Simulation summary

Q: What does PET-OMat-S (machine-learned potential) give for the Hf-Mn-Fe compound Hf4MnFe3 [P4/mmm, tetragonal]?
A: The C44 is 59.27 GPa, the Poisson's ratio (Voigt–Reuss–Hill average) is 0.296, the aggregate compressional wave velocity V_P is 4.639 km s⁻¹, the transverse sound velocity v_t of the polycrystalline aggregate is 2.495 km s⁻¹ and the Debye characteristic temperature from elastic data is 333.1 K.

Q: What does SevenNet-l3i5 (machine-learned potential) give for Hf4C2TeSe [P-6m2, hexagonal]?
A: The C44 is 57.86 GPa, the Poisson's ratio (Voigt–Reuss–Hill average) is 0.327, the aggregate compressional wave velocity V_P is 4.605 km s⁻¹, the transverse sound velocity v_t of the polycrystalline aggregate is 2.333 km s⁻¹ and the Debye characteristic temperature from elastic data is 303.0 K.

Task: estimate the PET-OMat-S (machine-learned potential) result for the Sc-Ag-Mg-In compound Sc4AgMg2In [R-3m, rhombohedral].
Answer: C44 23.57 GPa, Poisson's ratio (Voigt–Reuss–Hill average) 0.308, aggregate compressional wave velocity V_P 4.719 km s⁻¹, transverse sound velocity v_t of the polycrystalline aggregate 2.487 km s⁻¹ and Debye characteristic temperature from elastic data 295.2 K

Task: estimate the SevenNet-l3i5 (machine-learned potential) result for LaPtSbO6 [P312].
Answer: C44 50.69 GPa, Poisson's ratio (Voigt–Reuss–Hill average) 0.354, aggregate compressional wave velocity V_P 5.217 km s⁻¹, transverse sound velocity v_t of the polycrystalline aggregate 2.482 km s⁻¹ and Debye characteristic temperature from elastic data 342.1 K